Relaxed structures from a DFT study of these cases:
- an O vacancy with added 2 H near the interface of SiO2 on the polar faces of 4H-SiC
- an O vacancy near the interface of SiO2 on the polar faces of 4H-SiC

They can include metastable forms and reference structures, such as a clean host or a free molecule. Learned potentials proposed many of the starting structures, and made any amorphous part.

A periodic cell (C91H10O62Si120), relaxed in r2SCAN:
283
Lattice="11.0972 0 0 -0.4268 11.089 0 -0.8096 0.6209 25.9901" pbc="T T T"
C 4.066 4.651 0.52
C 4.934 1.639 0.639
C 3.172 7.641 0.646
C 1.89 2.396 0.733
C 10.003 3.07 0.737
C 1.037 5.351 0.72
C 6.155 6.876 0.7
C 8.27 9.043 0.704
C 2.313 10.573 0.745
C 10.848 0.129 0.752
C 7.951 1.041 0.752
C 7.027 3.896 0.776
C 9.161 6.062 0.768
C 0.18 8.307 0.779
C 5.299 9.825 0.786
Si 3.629 2.908 1.228
Si 2.768 5.873 1.208
Si 0.609 3.623 1.303
Si 5.742 5.14 1.299
Si 7.853 7.331 1.348
Si 4.876 8.099 1.341
Si 1.89 8.834 1.339
Si 7.026 10.331 1.283
Si 1.457 0.679 1.365
Si 6.591 2.182 1.354
Si 8.736 4.324 1.374
Si -0.216 6.58 1.359
Si 9.982 9.515 1.366
Si 4.028 11.053 1.356
Si 9.633 1.384 1.478
C 2.77 5.862 3.144
C 1.468 0.685 3.246
C 6.59 2.162 3.237
C 3.62 2.909 3.155
C 0.62 3.633 3.209
C 8.735 4.365 3.248
C 5.732 5.124 3.197
C -0.23 6.584 3.239
C 7.875 7.331 3.229
C 4.881 8.085 3.222
C 1.901 8.82 3.226
C 10 9.536 3.248
C 7.032 10.323 3.196
C 4.032 11.046 3.236
C 9.603 1.406 3.315
Si 3.183 1.19 3.849
Si 5.309 3.399 3.841
Si 2.339 4.14 3.806
Si 7.442 5.604 3.849
Si 4.456 6.355 3.834
Si 1.49 7.082 3.834
Si 6.594 8.582 3.839
Si 6.168 0.439 3.861
Si 0.212 1.921 3.894
Si 8.298 2.645 3.882
Si 10.447 4.86 3.862
Si 9.586 7.814 3.869
Si 3.604 9.317 3.862
Si 0.617 10.042 3.871
Si 8.728 10.766 3.889
C 5.312 3.391 5.742
C 2.341 4.134 5.723
C 7.444 5.605 5.742
C 4.458 6.354 5.735
C 1.489 7.083 5.735
C 6.592 8.575 5.737
C 6.169 0.426 5.753
C 3.184 1.182 5.754
C 0.202 1.913 5.776
C 8.297 2.641 5.764
C 10.445 4.86 5.75
C 9.587 7.816 5.758
C 3.607 9.313 5.758
C 0.621 10.042 5.767
C 8.726 10.767 5.772
Si 1.48 0.681 6.395
Si 9.582 1.407 6.378
Si 6.586 2.147 6.376
Si 3.611 2.902 6.382
Si 0.639 3.64 6.372
Si 8.731 4.37 6.365
Si 5.732 5.12 6.362
Si 2.761 5.853 6.374
Si -0.217 6.587 6.363
Si 7.868 7.336 6.359
Si 4.886 8.077 6.373
Si 1.905 8.807 6.383
Si 10.011 9.541 6.392
Si 7.017 10.288 6.393
Si 4.036 11.035 6.389
C 8.733 4.366 8.246
C 5.729 5.12 8.246
C -0.213 6.589 8.243
C 7.864 7.34 8.237
C 1.478 0.68 8.288
C 9.579 1.401 8.254
C 6.582 2.135 8.26
C 3.613 2.894 8.284
C 0.644 3.637 8.254
C 2.759 5.85 8.277
C 4.888 8.074 8.269
C 1.907 8.805 8.277
C 10.012 9.543 8.279
C 7.016 10.289 8.287
C 4.034 11.03 8.287
Si 6.995 3.866 8.84
Si 9.164 6.121 8.829
Si 7.876 0.926 8.916
Si 4.883 1.661 8.94
Si 1.909 2.41 8.924
Si 10.041 3.115 8.851
Si 4.034 4.617 8.918
Si 1.053 5.354 8.91
Si 6.166 6.84 8.891
Si 3.188 7.574 8.917
Si 0.198 8.308 8.901
Si 8.298 9.054 8.904
Si 5.309 9.793 8.925
Si 2.331 10.531 8.916
Si -0.663 11.274 8.908
C 10.052 3.1 10.715
C 6.986 3.854 10.693
C 9.162 6.124 10.679
C 7.879 0.928 10.83
C 1.907 2.414 10.834
C 4.038 4.614 10.829
C 1.052 5.348 10.823
C 6.166 6.835 10.79
C 3.192 7.573 10.826
C 0.193 8.301 10.794
C 8.296 9.05 10.801
C 5.31 9.79 10.832
C 2.326 10.53 10.807
C -0.667 11.279 10.803
C 4.88 1.656 10.872
Si 8.733 4.359 11.112
Si 1.472 0.68 11.418
Si 5.771 5.097 11.397
Si -0.257 6.566 11.403
Si 7.882 7.304 11.396
Si 1.896 8.804 11.426
Si 10.013 9.548 11.404
Si 7.021 10.284 11.448
Si 9.588 1.43 11.46
Si 6.607 2.168 11.457
Si 3.6 2.905 11.507
Si 0.604 3.626 11.463
Si 2.764 5.848 11.462
Si 4.901 8.065 11.471
Si 4.02 11.003 11.486
C 8.739 4.341 12.837
C 1.476 0.678 13.278
C 5.815 5.081 13.28
C -0.285 6.536 13.307
C 7.9 7.273 13.294
C 1.878 8.798 13.302
C 10.015 9.56 13.275
C 7.021 10.281 13.34
C 9.584 1.454 13.444
C 6.62 2.177 13.392
C 0.565 3.627 13.422
C 2.783 5.86 13.371
C 4.919 8.056 13.417
C 4.018 10.982 13.411
C 3.582 2.92 13.475
Si 7.636 5.44 13.811
Si 8.355 2.881 13.895
Si 10.195 4.795 13.865
Si 4.554 6.299 13.935
Si 1.42 7.075 13.907
Si 9.596 7.816 13.858
Si 0.617 10.045 13.898
Si 8.729 10.778 13.946
Si 6.168 0.428 13.974
Si 3.16 1.146 13.981
Si 0.226 1.874 14.009
Si 5.348 3.412 13.972
Si 6.662 8.528 13.977
Si 3.556 9.217 14.044
Si 2.247 4.195 14.054
C 8.718 4.409 15.163
H 1.257 7.148 15.354
O 9.541 7.945 15.49
O 0.667 10.205 15.546
O 6.052 0.43 15.591
O 2.951 1.018 15.616
O 5.514 3.619 15.606
O 4.795 6.16 15.567
O 6.99 8.561 15.612
O 8.735 10.516 15.581
O 0.429 1.654 15.673
O 1.995 4.473 15.674
O 3.326 8.942 15.664
Si 8.49 9.003 16.147
Si 1.525 0.533 16.245
H 8.699 4.45 16.249
Si 5.19 4.909 16.532
H 10.392 1.735 17.09
Si 2.404 5.125 17.109
O 2.446 6.74 17.099
Si 3.079 8.237 17.121
Si 6.218 0.732 17.154
O 7.437 1.776 17.326
O 3.885 4.561 17.422
O 6.281 5.271 17.664
O 8.765 8.935 17.715
O 4.877 1.424 17.764
O 4.541 8.168 17.796
O 10.008 1.497 17.947
O 6.09 10.387 17.865
O 1.199 11.472 17.851
O 2.087 9.084 18.081
O 1.51 4.581 18.343
Si 8.603 2.118 18.393
O 8.729 3.738 18.551
Si 5.586 9.051 18.639
O 8.955 6.445 18.707
Si 8.394 7.953 18.942
O 6.782 8.04 19.044
Si 1.474 10.296 18.966
Si 4.556 2.196 19.158
O 2.995 2.59 19.289
Si 5.882 5.022 19.257
O 5.495 3.464 19.412
Si 8.701 5.047 19.505
Si 1.885 3.693 19.662
H 4.828 5.914 19.732
O 0.086 9.955 19.72
O 8.161 1.389 19.771
O 4.87 9.545 19.988
O 7.223 5.215 20.147
O 0.52 2.988 20.177
O 2.515 10.651 20.177
O 4.969 1.152 20.314
O 9.047 8.532 20.288
O 9.78 4.84 20.69
Si 4.066 10.747 20.683
O 2.43 4.631 20.901
Si 10.086 9.625 20.863
Si 8.669 1.114 21.274
Si -0.516 3.559 21.298
O 9.244 10.926 21.33
O 9.533 2.418 21.709
O 1.016 6.649 21.796
O 7.348 0.903 22.204
Si 1.633 5.201 22.201
O -0.308 8.931 22.154
O 4.522 10.642 22.236
O 0.416 4.143 22.508
Si 0.161 7.551 22.837
H 7.604 6.369 22.905
Si 5.611 11.531 23.063
O 10.044 6.631 23.381
O 2.486 5.472 23.556
O 5.202 1.605 23.774
Si 8.626 6.011 23.875
O 8.567 4.375 24.007
O 1.129 7.847 24.109
O 4.129 3.721 24.246
O 9.719 2.056 24.307
O 5.062 6.022 24.306
O 3.908 8.2 24.276
O 6.625 8.318 24.268
O 2.32 10.097 24.313
O 8.689 10.403 24.332
O 6.139 10.716 24.343
O -0.017 11.289 24.316
O 2.633 1.583 24.355
Si 3.674 5.189 24.63
Si 4.082 2.215 24.742
Si 5.295 7.545 24.827
Si 2.415 8.557 24.789
Si 7.29 9.72 24.85
Si 1.484 11.332 24.893
Si 9.615 11.658 24.879
Si 8.719 3.124 25.023
O 7.397 2.124 25.34
O 8.362 6.698 25.315
H 1.027 3.002 25.625
H 0.176 5.986 25.613
H 6.234 4.494 25.671
H -0.642 8.906 25.672
H 4.46 10.452 25.683

A periodic cell (C91H10O62Si120, charge +2), relaxed in r2SCAN:
283
Lattice="11.0972 0 0 -0.4268 11.089 0 -0.8096 0.6209 25.9901" pbc="T T T"
C 4.059 4.652 0.511
C 4.926 1.639 0.63
C 3.167 7.643 0.636
C 10.841 0.132 0.742
C 7.949 1.045 0.732
C 1.883 2.399 0.722
C 9.996 3.072 0.726
C 1.029 5.353 0.708
C 9.156 6.06 0.743
C 6.149 6.878 0.691
C 8.265 9.046 0.696
C 2.305 10.576 0.734
C 7.019 3.895 0.766
C 0.175 8.313 0.767
C 5.291 9.827 0.776
Si 3.62 2.914 1.215
Si 2.761 5.879 1.195
Si 6.574 2.186 1.343
Si 0.6 3.629 1.29
Si 5.729 5.145 1.287
Si -0.223 6.59 1.346
Si 7.839 7.341 1.338
Si 4.866 8.102 1.33
Si 1.885 8.84 1.326
Si 7.014 10.335 1.27
Si 4.017 11.056 1.345
Si 1.449 0.683 1.353
Si 8.724 4.325 1.364
Si 9.974 9.522 1.356
Si 9.629 1.39 1.47
C 3.615 2.908 3.148
C 2.764 5.862 3.135
C 1.463 0.686 3.238
C 6.587 2.159 3.227
C 0.615 3.634 3.2
C 8.73 4.366 3.24
C 5.727 5.123 3.189
C -0.236 6.585 3.228
C 7.873 7.33 3.219
C 4.877 8.085 3.214
C 1.896 8.821 3.217
C 9.996 9.537 3.24
C 7.028 10.324 3.187
C 4.026 11.046 3.228
C 9.598 1.407 3.308
Si 3.175 1.193 3.843
Si 5.299 3.402 3.834
Si 2.331 4.143 3.8
Si 7.434 5.606 3.843
Si 4.448 6.357 3.828
Si 1.484 7.086 3.827
Si 6.585 8.586 3.831
Si 6.158 0.44 3.855
Si 0.206 1.924 3.888
Si 8.291 2.647 3.875
Si 10.441 4.863 3.854
Si 9.58 7.818 3.864
Si 3.596 9.32 3.856
Si 0.611 10.046 3.864
Si 8.721 10.77 3.882
C 6.165 0.424 5.748
C 3.18 1.181 5.748
C 5.308 3.389 5.735
C 2.338 4.133 5.718
C 10.441 4.86 5.743
C 7.441 5.604 5.736
C 4.454 6.352 5.728
C 1.486 7.082 5.728
C 6.588 8.574 5.729
C 0.199 1.913 5.771
C 8.292 2.64 5.758
C 9.584 7.816 5.752
C 3.604 9.311 5.752
C 0.618 10.042 5.761
C 8.722 10.766 5.766
Si 1.478 0.679 6.392
Si 9.58 1.406 6.375
Si 6.584 2.143 6.373
Si 3.609 2.898 6.379
Si 0.636 3.638 6.37
Si 8.729 4.368 6.361
Si 5.73 5.117 6.359
Si 2.759 5.851 6.372
Si -0.218 6.585 6.359
Si 7.867 7.334 6.356
Si 4.884 8.074 6.37
Si 1.903 8.805 6.38
Si 10.01 9.539 6.389
Si 7.016 10.285 6.391
Si 4.033 11.032 6.387
C 8.729 4.365 8.241
C 5.724 5.119 8.242
C -0.216 6.588 8.239
C 7.86 7.34 8.233
C 1.474 0.679 8.284
C 9.575 1.4 8.252
C 6.578 2.133 8.257
C 3.609 2.894 8.28
C 0.64 3.637 8.253
C 2.755 5.85 8.272
C 4.883 8.073 8.264
C 1.903 8.804 8.273
C 10.007 9.543 8.275
C 7.011 10.287 8.283
C 4.03 11.029 8.284
Si 6.992 3.862 8.84
Si 9.163 6.119 8.828
Si 7.874 0.922 8.92
Si 4.881 1.656 8.944
Si 1.908 2.406 8.928
Si 10.038 3.112 8.855
Si 4.032 4.613 8.921
Si 1.052 5.352 8.913
Si 6.164 6.836 8.892
Si 3.187 7.571 8.919
Si 0.197 8.305 8.902
Si 8.296 9.05 8.907
Si 5.308 9.789 8.927
Si 2.329 10.527 8.917
Si -0.664 11.271 8.911
C 10.049 3.097 10.719
C 6.98 3.852 10.69
C 9.158 6.124 10.676
C 7.876 0.926 10.829
C 1.904 2.414 10.832
C 4.034 4.613 10.827
C 1.049 5.347 10.822
C 6.162 6.834 10.787
C 3.189 7.572 10.824
C 0.189 8.299 10.791
C 8.292 9.049 10.799
C 5.305 9.789 10.83
C 2.322 10.528 10.805
C -0.672 11.279 10.802
C 4.876 1.655 10.871
Si 8.72 4.365 11.115
Si 1.465 0.682 11.426
Si 5.763 5.1 11.403
Si -0.265 6.567 11.412
Si 7.874 7.306 11.403
Si 1.889 8.806 11.434
Si 10.006 9.549 11.412
Si 9.58 1.431 11.475
Si 6.6 2.17 11.467
Si 3.594 2.907 11.519
Si 0.598 3.629 11.476
Si 2.758 5.85 11.472
Si 4.895 8.067 11.481
Si 7.014 10.286 11.457
Si 4.014 11.005 11.496
C 8.744 4.329 12.838
C 1.475 0.675 13.278
C 5.817 5.076 13.278
C -0.287 6.532 13.308
C 7.901 7.266 13.293
C 1.875 8.795 13.303
C 10.014 9.556 13.276
C 7.019 10.277 13.341
C 9.583 1.448 13.446
C 6.618 2.173 13.394
C 0.564 3.623 13.421
C 2.783 5.857 13.373
C 4.918 8.053 13.417
C 4.015 10.978 13.412
C 3.581 2.918 13.476
Si 7.633 5.438 13.821
Si 8.35 2.879 13.908
Si 10.192 4.795 13.876
Si 4.553 6.298 13.948
Si 1.415 7.074 13.92
Si 9.592 7.815 13.869
Si 0.612 10.045 13.909
Si 6.162 0.426 13.988
Si 3.157 1.145 13.994
Si 0.224 1.872 14.023
Si 5.345 3.412 13.986
Si 6.659 8.526 13.988
Si 8.724 10.774 13.959
Si 2.242 4.196 14.069
Si 3.55 9.215 14.059
C 8.711 4.411 15.166
H 1.248 7.148 15.364
O 9.537 7.942 15.495
O 0.661 10.207 15.549
O 6.045 0.424 15.596
O 2.947 1.014 15.62
O 5.518 3.622 15.609
O 4.802 6.157 15.568
O 6.99 8.556 15.613
O 8.732 10.51 15.585
O 0.431 1.655 15.675
O 1.98 4.476 15.676
O 3.318 8.934 15.666
Si 8.486 8.999 16.164
Si 1.522 0.531 16.262
H 8.689 4.453 16.253
Si 5.188 4.907 16.548
H 10.406 1.762 17.123
Si 2.393 5.123 17.121
O 2.439 6.737 17.092
Si 3.074 8.233 17.134
Si 6.219 0.724 17.167
O 7.442 1.767 17.314
O 3.874 4.554 17.415
O 6.276 5.271 17.674
O 8.763 8.93 17.726
O 4.879 1.418 17.77
O 4.54 8.162 17.793
O 6.093 10.374 17.861
O 1.193 11.47 17.86
O 10.005 1.488 17.958
O 2.08 9.085 18.081
O 1.498 4.574 18.346
Si 8.598 2.115 18.394
O 8.725 3.736 18.541
Si 5.583 9.043 18.645
O 8.952 6.438 18.704
Si 8.389 7.943 18.952
O 6.776 8.03 19.046
Si 1.464 10.29 18.977
Si 4.554 2.191 19.165
O 2.992 2.585 19.284
Si 5.881 5.017 19.273
O 5.493 3.459 19.413
Si 8.701 5.041 19.503
Si 1.88 3.682 19.664
H 4.826 5.907 19.746
O 0.074 9.946 19.719
O 8.145 1.388 19.769
O 4.861 9.54 19.986
O 0.518 2.973 20.18
O 7.227 5.207 20.155
O 2.504 10.644 20.186
O 4.961 1.146 20.322
O 9.038 8.521 20.3
O 9.782 4.833 20.686
Si 4.056 10.74 20.683
O 2.424 4.625 20.9
Si 10.075 9.622 20.863
Si 8.661 1.111 21.269
Si -0.521 3.55 21.295
O 9.234 10.923 21.33
O 9.523 2.414 21.711
O 1.006 6.646 21.793
O 7.344 0.898 22.208
Si 1.621 5.196 22.193
O -0.318 8.935 22.161
O 4.512 10.631 22.239
O 0.407 4.138 22.51
Si 0.154 7.552 22.828
H 7.595 6.38 22.888
Si 5.603 11.525 23.051
O 10.043 6.633 23.396
O 2.476 5.472 23.551
O 5.201 1.599 23.776
Si 8.618 6.014 23.852
O 8.547 4.38 24.003
O 1.122 7.849 24.107
O 4.134 3.724 24.245
O 2.621 1.593 24.35
O 9.71 2.056 24.302
O 5.061 6.02 24.303
O 3.906 8.203 24.269
O 6.63 8.312 24.267
O 2.325 10.103 24.309
O 8.686 10.399 24.327
O 6.128 10.714 24.342
O -0.022 11.287 24.308
Si 3.669 5.191 24.608
Si 4.075 2.215 24.722
Si 5.292 7.546 24.809
Si 2.411 8.56 24.769
Si 7.285 9.722 24.832
Si 1.479 11.335 24.873
Si 9.61 11.656 24.86
Si 8.712 3.127 25.004
O 7.389 2.12 25.338
O 8.347 6.693 25.308
H 1.021 3.005 25.614
H 0.169 5.992 25.6
H 6.226 4.493 25.662
H -0.644 8.91 25.66
H 4.455 10.452 25.673

A periodic cell (C91H10O62Si120), relaxed in r2SCAN:
283
Lattice="11.0972 0 0 -0.4268 11.089 0 -0.8096 0.6209 25.9901" pbc="T T T"
C 4.055 4.642 0.532
C 4.924 1.63 0.643
C 10.833 0.128 0.743
C 1.88 2.392 0.73
C 9.982 3.068 0.712
C 6.145 6.862 0.699
C 3.154 7.621 0.651
C 8.264 9.031 0.693
C 2.302 10.56 0.742
C 7.931 1.026 0.761
C 7.019 3.888 0.782
C 1.058 5.37 0.817
C 9.201 6.051 0.782
C 0.172 8.302 0.8
C 5.288 9.813 0.778
Si 3.619 2.9 1.232
Si 0.6 3.621 1.305
Si 5.733 5.13 1.305
Si 2.78 5.869 1.266
Si 7.858 7.315 1.324
Si 4.867 8.086 1.335
Si 1.882 8.825 1.348
Si 7.016 10.316 1.28
Si 1.446 0.672 1.358
Si 6.579 2.175 1.362
Si 8.729 4.32 1.375
Si -0.208 6.588 1.427
Si 9.973 9.512 1.364
Si 4.018 11.042 1.353
Si 9.621 1.382 1.47
C 1.462 0.679 3.242
C 6.584 2.158 3.243
C 3.614 2.903 3.159
C 0.613 3.627 3.213
C 5.73 5.118 3.204
C 2.782 5.86 3.183
C 7.879 7.32 3.216
C 4.878 8.078 3.22
C 1.9 8.815 3.234
C 9.994 9.534 3.248
C 7.027 10.315 3.193
C 4.027 11.04 3.235
C 9.597 1.404 3.309
C 8.734 4.362 3.25
C -0.225 6.588 3.285
Si 3.178 1.184 3.849
Si 5.303 3.394 3.847
Si 2.335 4.133 3.817
Si 7.441 5.599 3.849
Si 6.594 8.574 3.832
Si 6.163 0.433 3.86
Si 0.207 1.915 3.895
Si 8.294 2.642 3.883
Si 10.445 4.855 3.875
Si 4.464 6.352 3.853
Si 1.496 7.081 3.861
Si 9.581 7.813 3.88
Si 3.604 9.312 3.865
Si 0.613 10.038 3.873
Si 8.723 10.764 3.886
C 5.309 3.388 5.747
C 2.338 4.129 5.731
C 7.444 5.602 5.744
C 4.462 6.352 5.747
C 6.592 8.57 5.734
C 6.166 0.422 5.753
C 3.181 1.178 5.754
C 0.199 1.909 5.777
C 8.294 2.639 5.765
C 10.443 4.856 5.76
C 1.491 7.082 5.753
C 9.582 7.817 5.766
C 3.607 9.309 5.761
C 0.619 10.039 5.769
C 8.723 10.766 5.77
Si 1.477 0.678 6.396
Si 9.579 1.405 6.38
Si 6.583 2.144 6.377
Si 3.609 2.898 6.386
Si 0.637 3.636 6.378
Si 8.729 4.367 6.37
Si 5.733 5.117 6.368
Si 2.762 5.85 6.383
Si -0.219 6.585 6.369
Si 7.865 7.334 6.363
Si 4.887 8.075 6.378
Si 1.905 8.807 6.39
Si 10.008 9.541 6.395
Si 7.015 10.285 6.392
Si 4.034 11.032 6.39
C 8.731 4.364 8.249
C -0.215 6.588 8.248
C 7.862 7.339 8.24
C 1.477 0.679 8.289
C 9.577 1.399 8.255
C 6.581 2.134 8.261
C 3.612 2.893 8.287
C 0.642 3.635 8.258
C 5.729 5.117 8.251
C 2.759 5.848 8.283
C 4.887 8.073 8.272
C 1.905 8.805 8.281
C 10.01 9.543 8.281
C 7.014 10.287 8.286
C 4.033 11.028 8.288
Si 6.994 3.864 8.843
Si 9.161 6.12 8.832
Si 7.875 0.925 8.916
Si 4.882 1.659 8.941
Si 1.908 2.408 8.926
Si 10.039 3.113 8.854
Si 4.033 4.615 8.922
Si 1.051 5.353 8.913
Si 6.164 6.838 8.895
Si 3.188 7.573 8.92
Si 0.196 8.308 8.903
Si 8.296 9.053 8.906
Si 5.308 9.792 8.925
Si 2.329 10.531 8.917
Si -0.665 11.274 8.909
C 10.05 3.1 10.717
C 6.985 3.853 10.695
C 9.161 6.124 10.682
C 7.878 0.928 10.83
C 1.906 2.415 10.835
C 4.037 4.615 10.831
C 1.05 5.348 10.825
C 6.166 6.835 10.792
C 3.192 7.574 10.827
C 0.192 8.301 10.796
C 8.295 9.05 10.802
C 5.309 9.79 10.831
C 2.325 10.53 10.807
C -0.669 11.28 10.803
C 4.88 1.656 10.872
Si 8.732 4.359 11.113
Si 1.471 0.681 11.418
Si 5.771 5.097 11.399
Si -0.259 6.567 11.405
Si 7.881 7.304 11.397
Si 1.895 8.805 11.426
Si 10.012 9.549 11.405
Si 7.02 10.284 11.447
Si 9.586 1.431 11.46
Si 6.606 2.168 11.458
Si 3.6 2.906 11.507
Si 0.603 3.627 11.464
Si 2.763 5.849 11.463
Si 4.901 8.066 11.471
Si 4.019 11.004 11.484
C 8.738 4.342 12.838
C 1.475 0.681 13.276
C 5.815 5.083 13.281
C -0.286 6.538 13.309
C 7.9 7.275 13.295
C 1.877 8.8 13.303
C 10.015 9.563 13.276
C 7.021 10.282 13.337
C 9.583 1.456 13.443
C 6.619 2.178 13.395
C 0.564 3.63 13.421
C 2.782 5.862 13.371
C 4.918 8.058 13.415
C 4.016 10.984 13.406
C 3.582 2.923 13.472
Si 7.636 5.442 13.812
Si 8.355 2.882 13.896
Si 10.195 4.797 13.865
Si 4.554 6.302 13.934
Si 1.42 7.077 13.908
Si 9.596 7.819 13.86
Si 0.617 10.048 13.897
Si 8.728 10.781 13.944
Si 6.166 0.427 13.97
Si 3.162 1.149 13.974
Si 0.225 1.877 14.006
Si 5.347 3.415 13.974
Si 6.661 8.53 13.975
Si 3.556 9.22 14.041
Si 2.247 4.198 14.053
C 8.718 4.412 15.163
H 1.259 7.151 15.355
O 9.539 7.95 15.492
O 0.67 10.213 15.545
O 6.043 0.413 15.585
O 2.957 1.028 15.607
O 5.511 3.625 15.607
O 4.793 6.167 15.566
O 6.988 8.565 15.61
O 8.732 10.522 15.578
O 0.429 1.662 15.669
O 1.999 4.477 15.673
O 3.331 8.945 15.662
Si 8.486 9.009 16.145
Si 1.53 0.545 16.235
H 8.698 4.453 16.249
Si 5.191 4.917 16.532
Si 6.218 0.725 17.144
H 10.397 1.729 17.102
Si 2.405 5.132 17.107
O 2.443 6.748 17.101
Si 3.083 8.243 17.119
O 7.442 1.767 17.296
O 3.887 4.572 17.424
O 6.282 5.285 17.661
O 8.757 8.949 17.713
O 4.883 1.426 17.755
O 4.544 8.168 17.796
O 1.215 11.498 17.838
O 6.091 10.387 17.867
O 10.004 1.496 17.955
O 2.091 9.1 18.071
O 1.509 4.583 18.338
Si 8.592 2.123 18.374
O 8.713 3.744 18.51
Si 5.585 9.052 18.643
O 8.952 6.453 18.679
Si 8.397 7.96 18.937
Si 1.475 10.317 18.947
Si 4.572 2.2 19.149
O 6.785 8.049 19.055
O 3.015 2.603 19.281
Si 5.895 5.024 19.256
O 5.52 3.462 19.397
Si 8.707 5.051 19.47
Si 1.896 3.694 19.652
H 4.838 5.905 19.742
O 0.07 9.993 19.669
O 8.131 1.41 19.756
O 4.859 9.547 19.985
O 7.241 5.218 20.138
O 0.545 2.958 20.161
O 2.506 10.665 20.168
O 4.976 1.153 20.304
O 9.071 8.531 20.276
O 9.814 4.829 20.621
Si 4.055 10.754 20.673
Si 10.091 9.655 20.826
O 2.425 4.642 20.891
Si 8.649 1.124 21.255
Si -0.51 3.546 21.251
O 9.224 10.938 21.296
O 9.525 2.426 21.681
O 0.989 6.65 21.787
O -0.244 9 22.104
O 7.338 0.904 22.198
Si 1.621 5.209 22.189
O 4.496 10.651 22.23
O 0.402 4.144 22.471
Si 0.1 7.58 22.774
O 9.806 6.777 23.109
Si 5.605 11.515 23.057
O 2.463 5.472 23.552
O 5.219 1.588 23.797
O 8.361 4.395 23.997
O 1.028 7.789 24.115
O 4.073 3.695 24.24
Si 9.347 5.709 24.248
O 2.651 1.524 24.346
O 9.642 2.052 24.284
O 5.041 5.988 24.306
O 3.866 8.155 24.282
O 6.652 8.232 24.296
O 2.238 10.029 24.297
O 8.683 10.387 24.326
O 6.129 10.64 24.298
O -0.04 11.328 24.309
H -0.518 5.03 24.624
Si 3.648 5.17 24.631
Si 4.078 2.191 24.746
Si 5.275 7.511 24.824
Si 2.353 8.494 24.782
Si 7.294 9.672 24.834
Si 1.462 11.3 24.886
Si 9.585 11.664 24.868
Si 8.629 3.112 24.996
O 7.338 2.103 25.345
O 8.641 6.702 25.334
H 1.02 2.998 25.621
H 6.226 4.499 25.678
H 0.276 6.073 25.723
H -0.655 8.87 25.695
H 4.448 10.436 25.675
